Simulation summary

crystal; system; method; min. WBI, Ti–O(ligand carboxyl); greatest Wiberg BO of any Ti–O(carboxy) bond; Wiberg bond index (WBI) of the Ti–oxo bond; smallest Wiberg bond order among the Ti–OH2 bonds; largest Wiberg index between titanium and any aqua ligand
dication [TiO(C2H5NO2)2(H2O)3]²⁺ in water; "distorted octahedral, singlet, ligand bound by 2 carboxyl O, protonated at amine N ×2; ligand, in any protonation state: glycinate"; ωB97M-V/SMD//B3LYP-D4 with no outer waters; 0.22; 0.50; 2.01; 0.34; 0.43